DFT (r2SCAN) run on LuNiPb in P63mc, at 8 GPa finished: density of states N(E) averaged over approximately EF ± 0.2 eV = 0.601 states/eV per atom